DFT results

With GGA-PBEsol, we obtain for a (1 0 1) slab of Sc₅Ru₄Pt in P4/mmm (12.5 Å slab) a vacuum work function of 3.52 eV.
Calculations on a (112̄0) slab of MgYAu₄Zn₂ in R3̄m (11.2 Å slab) with r²SCAN yield a vacuum work function of 4.21 eV.
With GGA-PBEsol, we obtain for a (0001) slab of 9R Li (22.3 Å slab) a vacuum work function of 3.30 eV. Experimentally, Li (bcc, Im-3m) has a work function of 2.9 eV (polycrystal, field emission).
With GGA-PBEsol, we obtain for a film with its surfaces parallel to the (001) planes of Sc₂Zr₂N₃ (slab thickness of about 11 Å, indexed in the ordered cell, Zr atoms nearest the surface replaced with Sn) a vacuum work function of 3.32 eV.
With MS-B86bl, we obtain for a (0 0 1) slab of Au₂Al in Pnma (13.3 Å slab) a vacuum work function of 4.75 eV.
Calculations on a (0 0 1) slab of Nb₁₁W in Immm (14.7 Å slab) with vdW-DF3-opt1 yield a vacuum work function of 3.82 eV.
With WC, we obtain for a (0001) slab of Co₂GaGe₂ in P3̄m1 (9.4 Å slab) a vacuum work function of 4.67 eV.
Calculations on a (1 0 1) slab of Fe₂Pt₅Ni₃ in P4/mmm (10.6 Å slab) with HSE yield a vacuum work function of 4.38 eV.
With r²SCAN, we obtain for a (1 0 0) slab of BaMnFeP₂ in I4̄m2 (5.7 Å slab) a vacuum work function of 3.17 eV.
Calculations on a (1 1 0) slab of Ta₂WMn in P4/mmm (4.4 Å slab) with GGA-PBEsol yield a vacuum work function of 4.59 eV.
Calculations on a (101̄0) slab of In₂GaAs₂Sb in P3̄m1 (13.6 Å slab) with GGA-PBEsol yield a vacuum work function of 4.52 eV.
Calculations on a film with its surfaces parallel to the (101) planes of Nb₂Co (≈10 Å thick, Co → Fe substitution at the outermost Co sites) with HSE yield a vacuum work function of 4.18 eV.
Calculations on a (101̄0) slab of Y₃AuAl₃Ge₂ in P6̄2m (18.1 Å slab) with GGA-PBEsol yield a vacuum work function of 2.96 eV.
With MS0, we obtain for the (001) surface of Ag2Cu3 in I4/mmm (8.7 Å film) (remark: doubtful) a vacuum work function of 4.36 eV.
With GGA-PBEsol, we obtain for a (101̄0) slab of La₆In₂Al in P6̄2m (14.6 Å slab) a vacuum work function of 2.88 eV.
Calculations on the (10-11) surface of Nb6Ru7 in R-3m (4.4 Å film) with r2SCAN+SOC yield a vacuum work function of 4.03 eV.